- free-standing (110) slab of monoclinic (P21/c) HfO$_2$ with 16 cation layers, bare: r2SCAN+rVV10 (remark: not checked against measurements) ECoN in cation layer 1 from the surface (mean of both sides) 5.3, ECoN in cation layer 2 from the surface (mean of both sides) 6.5, ECoN in cation layer 3 from the surface (mean of both sides) 6.7, ECoN in cation layer 4 from the surface (mean of both sides) 6.7, ECoN in cation layer 5 from the surface (mean of both sides) 6.8, ECoN in cation layer 6 from the surface (mean of both sides) 6.8
- amorphous Si3N4 with 4.3 F and 4.3 NH per nm², etch step (*N)2SiF2 + FNO(g) → (*N)SiF3 + *N(NO) (FNO breaking the Si-N back bond; once the site has reacted with 1 HF), at the Si that starts bonded to F at 1.58, F at 1.58, N at 1.72 and N at 1.74 Å, whose 1.72 Å bond breaks, 1.16 nm² cell: r2SCAN+rVV10 (remark: one patch of a glass that a learned potential made; one site of one small amorphous model; the surface is metastable, as it has a lower form) computed gap between the highest occupied and lowest unoccupied levels of the thin slab before reaction, including surface states 4.18 eV
- conversion of surface-bound cyclo[CH$_2$CH$_2$CH$_2$CHCH] to surface-bound cyclo[CH$_2$CH$_2$CHCHCH] and one hydrogen adatom on the scandium/silicon-terminated (010) face of ScSi (cell edges c < a < b): harmonic transition-state theory on optB88-vdW//rev-vdW-DF2 (remark: the same calculation in rev-vdW-DF2 missed its lab check on barriers; the program warned about an electronic state) 200 °C forward rate constant, log10(k/s⁻¹) 6.9, 300 °C forward rate constant, log10(k/s⁻¹) 8.0, 400 °C forward rate constant, log10(k/s⁻¹) 8.7, log10 of the reverse rate coefficient in s⁻¹ per surface site at 300 °C, for unit coverages of the reacting species 3.8, log10 of the reactive sticking coefficient at 300 °C -0.9
- amorphous In-Ga-O with In:Ga = 3:1, O atom (bonded to 3 In at 2.06 to 2.10 Å), defect-free, quenched sample 1: HSE06 on r2SCAN geometries (remark: such values missed their lab check; a learned potential made the glass) ¹⁷O quadrupole coupling constant (C_Q) 6.31 MHz